Within PET-OMAD-S (machine-learned potential), InGa2Al2Sb5 [Cm, monoclinic] (ε_biax = +1.6% in the (010) plane) is found to have a strain energy per atom of 4.520 meV per atom and an average in-plane normal stress (+ tensile, − compressive) of 1.504 GPa.
A sheet of GaAlTe2 (-0.8% biaxial strain in its plane) was studied in MACE-MPA-0 (machine-learned potential), where its strain energy per atom equals 1.038 meV per atom and its average in-plane stress (tensile positive) equals -0.570 N/m.